* Cr3MnIn2 in P4mm: r²SCAN+SOC (remark: doubtful) average DOS within approximately ±0.2 eV of the Fermi level 1.166 states/eV per atom, maximum local spin moment 3.742 μB, maximum on-site orbital magnetic moment (absolute value) 0.032 μB
* ordered Ge2.5Si0.5C in R3m: r²SCAN average DOS within approximately ±0.2 eV of the Fermi level 0.089 states/eV per atom